Relaxed structures from a DFT study of P on Si's site next to vanadium (V, which isn't a vacancy) on Si's site in SiC (P63mc)

They can include metastable forms and reference structures, such as a clean host or a free molecule. Learned potentials proposed many of the starting structures, and made any amorphous part.

A periodic cell (C200PSi198V, charge +2), relaxed in r2SCAN:
400
Lattice="15.3893 0 0 -7.6947 13.3275 0 0 0 20.1545" pbc="T T T"
Si 9.233 0 -0.001
Si 12.312 0 -0.002
Si -1.539 2.666 -0.001
Si 1.539 2.666 -0.002
Si 4.616 2.666 -0.002
Si 7.694 2.666 -0.001
Si 10.772 2.666 -0.001
Si -3.078 5.331 -0.001
Si 0 5.331 0
Si 3.077 5.332 0
Si 6.155 5.331 -0.001
Si 9.233 5.331 -0.001
Si -1.539 7.997 -0.001
Si 1.539 7.997 0
Si 4.616 7.997 0
Si 0 10.662 -0.001
Si 3.078 10.662 0
C 0 0 1.889
C 3.078 0 1.889
C 6.155 0 1.889
C 9.233 0 1.889
C 12.312 0 1.889
C -1.539 2.665 1.89
C 1.539 2.665 1.89
C 4.616 2.665 1.89
C 7.694 2.666 1.889
C 10.772 2.666 1.889
C -3.078 5.331 1.89
C 0 5.331 1.89
C 3.078 5.331 1.89
C 6.156 5.331 1.89
C 9.233 5.331 1.889
C -4.617 7.996 1.888
C -1.54 7.997 1.89
C 1.538 7.997 1.89
C 4.617 7.997 1.89
C 7.695 7.996 1.889
C -6.156 10.662 1.888
C -3.078 10.662 1.888
C -0.001 10.662 1.89
C 3.078 10.662 1.89
C 6.156 10.662 1.889
Si -0.001 1.777 2.516
Si 3.078 1.777 2.515
Si 6.156 1.778 2.515
Si 9.234 1.777 2.517
Si 12.311 1.777 2.517
Si -1.539 4.442 2.518
Si 1.539 4.443 2.517
Si 4.617 4.443 2.516
Si 7.695 4.443 2.517
Si 10.772 4.442 2.517
Si -3.078 7.108 2.517
Si 0 7.108 2.517
Si 3.077 7.109 2.518
Si 6.155 7.108 2.517
Si 9.233 7.107 2.516
Si -4.616 9.772 2.513
Si -1.539 9.773 2.516
Si 1.539 9.774 2.518
Si 4.616 9.774 2.517
Si 7.693 9.773 2.513
Si -6.156 12.439 2.512
Si -3.077 12.439 2.514
Si 0 12.439 2.516
Si 3.078 12.439 2.517
Si 6.155 12.439 2.516
C 0 1.776 4.418
C 3.078 1.775 4.419
C 6.156 1.777 4.415
C 9.233 1.777 4.415
C 12.312 1.777 4.416
C -1.539 4.442 4.416
C 1.539 4.443 4.416
C 4.617 4.443 4.416
C 7.694 4.443 4.415
C 10.772 4.442 4.415
C -3.079 7.108 4.418
C 0 7.108 4.416
C 3.078 7.109 4.416
C 6.156 7.109 4.417
C 9.233 7.108 4.416
C -4.616 9.772 4.414
C -1.539 9.774 4.417
C 1.539 9.774 4.416
C 4.617 9.774 4.417
C 7.693 9.773 4.414
C -6.155 12.439 4.416
C -3.078 12.438 4.417
C 0 12.439 4.416
C 3.078 12.439 4.415
C 6.156 12.439 4.417
Si 6.159 0.001 5.029
Si 9.235 0.001 5.034
Si 12.31 0.001 5.034
Si 15.388 -0.001 5.029
Si 1.538 2.668 5.03
Si 4.619 2.668 5.029
Si 7.696 2.666 5.034
Si 10.772 2.666 5.035
Si 13.848 2.666 5.035
Si -0.001 5.332 5.035
Si 3.078 5.333 5.034
Si 6.157 5.331 5.034
Si 9.234 5.329 5.034
Si 12.31 5.33 5.035
Si -1.539 7.995 5.034
Si 1.538 7.997 5.035
Si 4.616 7.997 5.035
Si 7.694 7.995 5.032
Si 10.771 7.994 5.033
Si -3.077 10.66 5.029
Si 0.001 10.662 5.035
Si 3.077 10.663 5.035
Si 6.155 10.662 5.033
Si 9.232 10.659 5.016
Si -4.615 13.326 5.025
C 6.158 -0.001 6.928
C 9.234 0 6.927
C 12.312 -0.001 6.927
C -1.538 2.664 6.93
C 1.54 2.668 6.929
C 4.617 2.669 6.928
C 7.695 2.666 6.928
C 10.773 2.665 6.927
C -3.079 5.331 6.929
C 0 5.331 6.928
C 3.078 5.333 6.927
C 6.156 5.333 6.928
C 9.233 5.331 6.927
C -1.539 7.996 6.928
C 1.538 7.998 6.928
C 4.616 7.997 6.928
C 7.695 7.998 6.933
C 10.769 7.998 6.935
C -3.08 10.66 6.933
C -0.002 10.663 6.929
C 3.079 10.663 6.929
C 6.159 10.662 6.934
C 9.23 10.658 6.918
C -4.616 13.321 6.947
C 7.696 13.322 6.937
Si 1.533 0.898 7.531
Si 4.63 0.897 7.53
Si 9.23 8.886 7.539
Si -4.625 11.529 7.522
Si 7.699 11.541 7.538
Si 7.7 0.891 7.554
Si 10.772 0.889 7.555
Si 13.845 0.888 7.554
Si -0.004 3.558 7.555
Si 3.079 3.562 7.553
Si 6.161 3.558 7.554
Si 9.235 3.554 7.556
Si 12.31 3.554 7.556
Si -1.54 6.218 7.555
Si 1.538 6.222 7.556
Si 4.617 6.221 7.556
Si 7.696 6.217 7.553
Si 10.771 6.216 7.554
Si -3.075 8.878 7.554
Si 0 8.884 7.556
Si 3.076 8.886 7.556
Si 6.151 8.882 7.555
Si -1.536 11.55 7.552
Si 1.54 11.552 7.556
Si 4.615 11.552 7.554
C 1.504 0.918 9.449
C 4.656 0.916 9.444
C 7.699 0.89 9.453
C 10.775 0.889 9.453
C 13.854 0.875 9.453
C -0.004 3.559 9.453
C 3.079 3.563 9.452
C 6.163 3.563 9.453
C 9.235 3.555 9.453
C 12.312 3.553 9.453
C -1.541 6.219 9.453
C 1.537 6.223 9.454
C 4.617 6.222 9.454
C 7.702 6.228 9.452
C 10.765 6.228 9.453
C -3.076 8.876 9.454
C -0.002 8.886 9.454
C 3.077 8.886 9.454
C 6.151 8.882 9.455
C 9.223 8.931 9.475
C -4.683 11.449 9.462
C 7.744 11.512 9.474
C -1.553 11.551 9.452
C 1.539 11.551 9.454
C 4.629 11.55 9.453
V 3.079 0.007 10.027
Si -1.54 2.666 10.08
Si 1.538 2.708 10.092
Si 4.62 2.706 10.09
Si 7.7 2.669 10.081
Si 10.773 2.666 10.079
Si -3.078 5.331 10.079
Si -0.001 5.339 10.081
Si 3.077 5.345 10.08
Si 6.156 5.342 10.081
Si 9.234 5.329 10.081
Si -4.603 7.991 10.089
Si -1.529 7.989 10.081
Si 1.538 7.999 10.079
Si 4.607 7.995 10.081
Si 7.67 7.99 10.09
Si -3.055 10.631 10.094
Si 6.139 10.641 10.089
P 9.213 10.636 10.085
Si 0.005 10.657 10.08
Si 3.078 10.66 10.079
Si -1.511 13.316 10.092
Si 1.545 13.325 10.081
Si 4.612 13.324 10.083
Si 7.681 13.322 10.1
C 9.229 10.655 11.902
C 3.079 0.004 11.952
C 6.162 0.002 11.968
C 9.235 0.001 11.967
C 12.31 0 11.967
C 15.383 0.001 11.968
C -1.54 2.665 11.966
C 1.536 2.673 11.968
C 4.621 2.673 11.968
C 7.696 2.667 11.966
C 10.772 2.666 11.966
C -0.002 5.333 11.967
C 3.077 5.334 11.968
C 6.157 5.333 11.967
C 9.233 5.331 11.966
C 12.31 5.331 11.965
C -1.539 7.996 11.967
C 1.538 7.998 11.967
C 4.615 7.997 11.968
C 7.692 7.993 11.968
C 10.772 7.994 11.966
C -3.076 10.659 11.967
C -0.001 10.663 11.966
C 3.077 10.663 11.966
C 6.152 10.661 11.967
Si -0.006 1.787 12.604
Si 3.079 1.811 12.599
Si 6.163 1.783 12.603
Si 9.236 1.778 12.602
Si 12.308 1.778 12.602
Si -1.54 4.444 12.601
Si 7.695 4.443 12.602
Si 10.772 4.441 12.601
Si 1.537 4.456 12.606
Si 4.618 4.454 12.605
Si -3.073 7.102 12.603
Si 0.002 7.109 12.603
Si 3.075 7.111 12.603
Si 6.148 7.105 12.605
Si 9.232 7.101 12.603
Si -4.602 9.758 12.595
Si -1.528 9.766 12.606
Si 1.54 9.773 12.601
Si 4.607 9.77 12.604
Si 7.671 9.758 12.598
Si -6.176 12.443 12.585
Si -3.051 12.43 12.598
Si 0.01 12.437 12.605
Si 3.076 12.439 12.603
Si 6.142 12.438 12.606
C 0 1.777 14.491
C 3.077 1.776 14.485
C 6.156 1.778 14.492
C 9.233 1.777 14.493
C 12.311 1.777 14.493
C -1.539 4.443 14.492
C 1.539 4.444 14.494
C 4.616 4.444 14.494
C 7.694 4.443 14.493
C 10.772 4.443 14.493
C -3.079 7.108 14.493
C 0 7.109 14.494
C 3.077 7.109 14.494
C 6.155 7.109 14.494
C 9.233 7.107 14.491
C -4.623 9.776 14.479
C -1.539 9.773 14.493
C 1.538 9.774 14.493
C 4.617 9.774 14.494
C 7.699 9.776 14.481
C -6.154 12.432 14.471
C -3.078 12.44 14.483
C 0.001 12.439 14.494
C 3.078 12.439 14.494
C 6.154 12.439 14.492
Si 3.079 0 15.112
Si 6.16 0.003 15.118
Si 9.235 0.001 15.121
Si 12.308 0.002 15.121
Si 15.385 0.001 15.114
Si 1.536 2.669 15.119
Si 4.62 2.669 15.119
Si 7.697 2.667 15.12
Si 10.772 2.666 15.12
Si 13.847 2.667 15.12
Si -0.002 5.332 15.121
Si 3.077 5.334 15.122
Si 6.157 5.331 15.121
Si 9.234 5.329 15.12
Si 12.311 5.33 15.12
Si -1.539 7.995 15.121
Si 1.538 7.997 15.121
Si 4.615 7.997 15.122
Si 7.695 7.994 15.118
Si 10.771 7.992 15.116
Si -3.077 10.66 15.115
Si 0.002 10.662 15.121
Si 3.076 10.663 15.121
Si 6.153 10.663 15.118
Si 9.233 10.659 15.116
C 3.076 -0.001 16.996
C 6.154 0 17.002
C 9.233 0 17.006
C 12.312 0 17.005
C -1.539 2.665 17.005
C 1.54 2.665 17.003
C 4.615 2.665 17.003
C 7.694 2.666 17.005
C 10.772 2.666 17.006
C -3.078 5.331 17.005
C 0 5.331 17.006
C 3.077 5.332 17.007
C 6.155 5.332 17.006
C 9.233 5.332 17.005
C -4.617 7.999 17.001
C -1.539 7.997 17.006
C 1.538 7.997 17.007
C 4.616 7.997 17.006
C 7.694 7.998 17.002
C -6.156 10.663 16.999
C -3.08 10.663 16.999
C 0 10.662 17.006
C 3.077 10.662 17.006
C 6.157 10.661 17.002
C -7.692 13.326 16.999
Si 1.539 0.889 17.634
Si 4.616 0.889 17.634
Si 7.695 0.889 17.637
Si 10.772 0.889 17.638
Si 13.85 0.889 17.635
Si -0.001 3.555 17.637
Si 3.077 3.555 17.637
Si 6.156 3.554 17.637
Si 9.234 3.554 17.638
Si 12.311 3.554 17.638
Si -1.539 6.219 17.638
Si 1.538 6.22 17.638
Si 4.616 6.22 17.639
Si 7.694 6.22 17.636
Si 10.772 6.219 17.636
Si -3.078 8.885 17.635
Si 0 8.885 17.638
Si 3.077 8.885 17.639
Si 6.155 8.885 17.637
Si 9.233 8.885 17.635
Si -4.617 11.551 17.633
Si -1.539 11.55 17.635
Si 1.539 11.551 17.638
Si 4.616 11.55 17.637
Si 7.694 11.55 17.634
C 1.539 0.888 19.528
C 4.616 0.888 19.528
C 7.694 0.888 19.531
C 10.773 0.888 19.532
C 13.851 0.888 19.529
C 0 3.554 19.531
C 3.077 3.554 19.531
C 6.155 3.554 19.531
C 9.233 3.554 19.531
C 12.312 3.554 19.532
C -1.539 6.22 19.532
C 1.539 6.22 19.532
C 4.616 6.22 19.532
C 7.694 6.22 19.531
C 10.772 6.22 19.53
C -3.078 8.886 19.529
C -0.001 8.885 19.532
C 3.078 8.885 19.532
C 6.156 8.885 19.531
C 9.233 8.886 19.529
C -4.617 11.551 19.528
C -1.54 11.55 19.529
C 1.539 11.55 19.532
C 4.617 11.55 19.531
C 7.695 11.551 19.529
Si 0 0 20.151
Si 3.078 0 20.151
Si 6.155 0 20.152
Si -4.617 7.996 20.152
Si 7.694 7.996 20.152
Si -6.156 10.662 20.151
Si -3.078 10.662 20.151
Si 6.155 10.662 20.152

A periodic cell (C200PSi198V, charge +1, net moment 1 μB), relaxed in r2SCAN:
400
Lattice="15.3893 0 0 -7.6947 13.3275 0 0 0 20.1545" pbc="T T T"
Si 6.156 0 -0.002
Si 9.233 0 -0.001
Si 12.311 0 -0.001
Si 7.694 2.665 -0.001
Si 10.772 2.665 -0.001
Si -3.078 5.331 0
Si 0 5.331 -0.001
Si 3.077 5.331 -0.001
Si 6.155 5.331 -0.001
Si 9.233 5.331 0
Si -4.617 7.997 -0.001
Si -1.539 7.997 -0.001
Si 1.539 7.997 0
Si 4.616 7.997 -0.001
Si 7.694 7.997 0
Si -3.078 10.662 -0.002
Si 0 10.663 0
Si 3.077 10.662 -0.001
Si 6.156 10.662 -0.001
C 0 0.001 1.888
C 3.077 0.001 1.889
C 6.155 0.001 1.888
C 9.233 0.001 1.89
C 12.311 0.001 1.889
C -1.539 2.666 1.888
C 1.538 2.667 1.887
C 4.617 2.666 1.888
C 7.694 2.666 1.889
C 10.772 2.666 1.889
C -3.078 5.332 1.889
C 0 5.332 1.889
C 3.077 5.331 1.889
C 6.155 5.331 1.889
C 9.233 5.331 1.89
C -4.617 7.998 1.89
C -1.54 7.997 1.889
C 1.538 7.997 1.89
C 4.616 7.997 1.889
C 7.694 7.998 1.89
C -6.156 10.663 1.889
C -3.079 10.663 1.889
C -0.001 10.663 1.89
C 3.077 10.663 1.889
C 6.156 10.663 1.89
Si 0 1.779 2.515
Si 3.077 1.78 2.514
Si 6.155 1.778 2.517
Si 9.233 1.778 2.518
Si 12.311 1.778 2.518
Si -1.539 4.443 2.517
Si 1.538 4.444 2.518
Si 4.616 4.444 2.518
Si 7.694 4.443 2.518
Si 10.772 4.443 2.518
Si -3.078 7.108 2.518
Si -0.001 7.109 2.518
Si 3.077 7.109 2.518
Si 6.155 7.109 2.518
Si 9.233 7.108 2.518
Si -4.618 9.774 2.518
Si -1.539 9.774 2.518
Si 1.538 9.774 2.518
Si 4.615 9.774 2.517
Si 7.695 9.774 2.519
Si -6.157 12.439 2.516
Si -3.077 12.44 2.515
Si -0.001 12.44 2.519
Si 3.077 12.44 2.518
Si 6.155 12.44 2.517
C 0 1.78 4.412
C 3.077 1.781 4.411
C 6.155 1.779 4.416
C 9.233 1.778 4.415
C 12.311 1.778 4.415
C -1.54 4.444 4.414
C 1.538 4.444 4.416
C 4.616 4.444 4.416
C 7.694 4.444 4.416
C 10.772 4.444 4.415
C -3.078 7.109 4.415
C -0.001 7.109 4.416
C 3.076 7.109 4.415
C 6.154 7.109 4.415
C 9.233 7.109 4.416
C -4.618 9.775 4.419
C -1.54 9.775 4.416
C 1.537 9.775 4.415
C 4.614 9.774 4.412
C 7.696 9.775 4.42
C -6.156 12.439 4.417
C -3.077 12.441 4.413
C -0.002 12.441 4.418
C 3.077 12.441 4.416
C 6.156 12.441 4.415
Si 0 0.006 5.03
Si 3.079 0.005 5.02
Si 6.155 0.003 5.035
Si 9.234 0.002 5.037
Si 12.311 0.002 5.036
Si -1.54 2.668 5.034
Si 1.538 2.668 5.033
Si 4.617 2.668 5.033
Si 7.695 2.667 5.036
Si 10.772 2.667 5.036
Si -3.079 5.331 5.036
Si -0.002 5.333 5.036
Si 3.077 5.333 5.036
Si 6.155 5.332 5.036
Si 9.233 5.331 5.037
Si -4.617 7.995 5.035
Si -1.54 7.997 5.037
Si 1.537 7.998 5.036
Si 4.615 7.997 5.036
Si 7.693 7.995 5.036
Si -6.154 10.662 5.041
Si -3.077 10.663 5.033
Si 0 10.663 5.036
Si 3.076 10.663 5.036
Si 6.151 10.662 5.031
C 0.004 0.01 6.924
C 3.08 0.011 6.912
C 6.151 0.004 6.935
C 9.232 0.002 6.929
C 12.313 0.002 6.929
C -1.539 2.669 6.925
C 1.54 2.666 6.932
C 4.615 2.667 6.931
C 7.694 2.667 6.928
C 10.773 2.667 6.927
C -3.078 5.331 6.927
C -0.001 5.332 6.928
C 3.076 5.333 6.927
C 6.153 5.331 6.927
C 9.233 5.332 6.929
C -4.615 7.995 6.926
C -1.542 7.999 6.929
C 1.537 7.998 6.927
C 4.614 7.997 6.927
C 7.691 7.995 6.927
C -3.078 10.666 6.93
C -0.001 10.664 6.928
C 3.075 10.663 6.926
C 6.148 10.66 6.918
C -6.152 10.667 6.958
Si 1.548 0.889 7.538
Si 4.611 0.893 7.541
Si -4.601 11.576 7.539
Si 7.672 11.561 7.539
Si 7.695 0.892 7.556
Si 10.773 0.891 7.557
Si 13.85 0.895 7.554
Si -0.002 3.556 7.555
Si 3.077 3.561 7.556
Si 6.157 3.556 7.555
Si 9.234 3.554 7.557
Si 12.311 3.555 7.556
Si -1.541 6.22 7.557
Si 1.537 6.222 7.557
Si 4.615 6.221 7.557
Si 7.692 6.216 7.559
Si 10.774 6.216 7.559
Si -3.081 8.886 7.555
Si -0.001 8.886 7.557
Si 3.075 8.886 7.557
Si 6.152 8.885 7.555
Si 9.233 8.867 7.555
Si -1.535 11.551 7.557
Si 1.539 11.552 7.556
Si 4.612 11.551 7.555
C 9.227 8.786 9.442
C 7.619 11.595 9.411
C -4.543 11.683 9.445
C 1.597 0.867 9.472
C 4.577 0.888 9.475
C 7.684 0.891 9.453
C 10.773 0.889 9.453
C 13.861 0.902 9.452
C 0.006 3.546 9.453
C 6.151 3.544 9.452
C 3.078 3.562 9.455
C 9.233 3.55 9.454
C 12.314 3.551 9.453
C -1.54 6.221 9.454
C 1.537 6.222 9.454
C 4.614 6.219 9.454
C 7.683 6.199 9.455
C 10.78 6.204 9.455
C -3.09 8.9 9.453
C -0.003 8.887 9.454
C 3.073 8.885 9.454
C 6.15 8.883 9.453
C -1.529 11.553 9.455
C 1.537 11.553 9.453
C 4.605 11.551 9.452
V 9.224 10.655 10.014
P 3.097 0.027 10.078
Si 9.233 0 10.077
Si 12.313 0 10.077
Si 15.381 0.002 10.089
Si -1.539 2.671 10.081
Si 1.549 2.685 10.087
Si 4.612 2.691 10.089
Si 7.696 2.666 10.08
Si 10.773 2.665 10.078
Si -3.074 5.324 10.081
Si 0.001 5.333 10.078
Si 3.075 5.342 10.08
Si 6.147 5.324 10.081
Si 9.233 5.325 10.079
Si -1.54 8 10.079
Si 1.536 7.998 10.078
Si 4.609 7.996 10.078
Si 7.672 7.972 10.086
Si 10.782 7.976 10.086
Si -3.057 10.669 10.089
Si 0.008 10.66 10.08
Si 3.072 10.661 10.079
Si 6.135 10.657 10.081
Si -1.53 13.32 10.086
C 3.082 0.005 11.901
C 0 0 11.966
C 6.158 0.002 11.966
C 9.234 0.001 11.965
C 12.313 0 11.964
C -1.537 2.665 11.967
C 1.538 2.668 11.966
C 4.617 2.67 11.968
C 7.695 2.666 11.966
C 10.773 2.665 11.966
C -3.076 5.327 11.968
C -0.001 5.331 11.966
C 3.076 5.333 11.968
C 6.153 5.328 11.968
C 9.233 5.329 11.967
C -4.613 7.988 11.97
C -1.54 7.996 11.966
C 1.537 7.997 11.967
C 4.615 7.996 11.967
C 7.688 7.988 11.971
C 9.24 10.64 12
C -3.074 10.661 11.967
C 0.002 10.662 11.967
C 3.076 10.662 11.967
C 6.153 10.661 11.966
Si -0.003 1.78 12.601
Si 3.079 1.797 12.594
Si 6.16 1.781 12.601
Si 9.235 1.777 12.599
Si 12.311 1.777 12.599
Si -1.539 4.442 12.601
Si 1.538 4.45 12.601
Si 4.615 4.449 12.604
Si 7.694 4.443 12.6
Si 10.773 4.441 12.6
Si -3.075 7.102 12.603
Si 0 7.108 12.599
Si 3.076 7.11 12.6
Si 6.15 7.104 12.603
Si 9.232 7.104 12.601
Si -4.608 9.761 12.604
Si -1.531 9.77 12.601
Si 1.54 9.773 12.601
Si 4.613 9.772 12.6
Si 7.685 9.764 12.6
Si -6.167 12.426 12.58
Si -3.061 12.431 12.591
Si 0.007 12.437 12.6
Si 3.078 12.438 12.598
Si 6.151 12.435 12.599
C 0 1.776 14.491
C 3.078 1.77 14.481
C 6.156 1.777 14.491
C 9.234 1.777 14.492
C 12.312 1.776 14.492
C -1.538 4.441 14.494
C 1.539 4.442 14.493
C 4.615 4.442 14.495
C 7.694 4.442 14.494
C 10.773 4.442 14.494
C -3.076 7.105 14.495
C 0 7.107 14.493
C 3.077 7.108 14.494
C 6.153 7.105 14.496
C 9.233 7.107 14.494
C -4.61 9.767 14.497
C -1.538 9.773 14.493
C 1.539 9.773 14.494
C 4.616 9.773 14.494
C 7.691 9.769 14.496
C -6.148 12.441 14.475
C -3.083 12.441 14.48
C 0 12.439 14.492
C 3.078 12.439 14.492
C 6.157 12.437 14.491
Si 0.001 0 15.112
Si 3.078 -0.001 15.115
Si 6.157 0.001 15.114
Si 9.235 0 15.117
Si 12.311 0 15.117
Si -1.54 2.665 15.118
Si 1.537 2.665 15.115
Si 4.618 2.665 15.115
Si 7.697 2.666 15.118
Si 10.773 2.665 15.118
Si -3.078 5.329 15.119
Si -0.001 5.331 15.119
Si 3.077 5.332 15.119
Si 6.156 5.33 15.12
Si 9.234 5.33 15.119
Si -4.615 7.991 15.12
Si -1.538 7.995 15.119
Si 1.538 7.996 15.119
Si 4.616 7.996 15.119
Si 7.693 7.993 15.12
Si -6.154 10.657 15.109
Si -3.077 10.659 15.116
Si 0.001 10.661 15.119
Si 3.078 10.662 15.118
Si 6.154 10.66 15.119
C 3.078 -0.001 17
C 6.154 -0.001 17.001
C 9.234 0 17.005
C 12.312 -0.001 17.004
C -1.538 2.664 17.005
C 1.54 2.664 17.002
C 4.615 2.664 17.002
C 7.694 2.665 17.005
C 10.773 2.665 17.005
C -3.078 5.33 17.006
C 0 5.331 17.005
C 3.077 5.331 17.006
C 6.155 5.33 17.006
C 9.233 5.33 17.006
C -4.617 7.995 17.007
C -1.539 7.997 17.006
C 1.539 7.997 17.006
C 4.616 7.996 17.007
C 7.694 7.995 17.007
C -6.155 10.663 16.999
C -3.077 10.664 17.003
C 0 10.662 17.005
C 3.078 10.662 17.006
C 6.155 10.662 17.006
C -7.692 13.325 17
Si 1.539 0.888 17.633
Si 4.617 0.888 17.634
Si 7.695 0.888 17.635
Si 10.773 0.888 17.636
Si 13.851 0.887 17.634
Si 0 3.554 17.635
Si 3.078 3.554 17.635
Si 6.156 3.554 17.635
Si 9.234 3.553 17.637
Si 12.311 3.553 17.637
Si -1.539 6.219 17.637
Si 1.539 6.22 17.637
Si 4.616 6.22 17.637
Si 7.695 6.219 17.638
Si 10.772 6.218 17.638
Si -3.078 8.885 17.636
Si 0 8.885 17.637
Si 3.077 8.885 17.637
Si 6.155 8.884 17.637
Si 9.233 8.884 17.635
Si -4.617 11.549 17.633
Si 7.695 11.549 17.634
Si -1.538 11.55 17.636
Si 1.539 11.55 17.637
Si 4.617 11.55 17.637
C 1.539 0.888 19.528
C 4.616 0.888 19.529
C 7.694 0.888 19.53
C 10.772 0.888 19.531
C 13.851 0.888 19.529
C 0 3.554 19.53
C 3.078 3.554 19.53
C 6.155 3.554 19.53
C 9.233 3.554 19.531
C 12.311 3.554 19.531
C -1.539 6.22 19.532
C 1.539 6.22 19.532
C 4.616 6.22 19.532
C 7.694 6.22 19.532
C 10.772 6.219 19.532
C -3.078 8.886 19.531
C 0 8.886 19.532
C 3.077 8.885 19.532
C 6.155 8.885 19.532
C 9.233 8.886 19.53
C -4.617 11.551 19.529
C -1.539 11.551 19.531
C 1.539 11.551 19.531
C 4.617 11.55 19.532
C 7.695 11.55 19.529
Si 0 0 20.152
Si 3.077 0 20.152
Si -1.539 2.665 20.152
Si 1.539 2.666 20.151
Si 4.617 2.666 20.152
Si -6.156 10.662 20.152
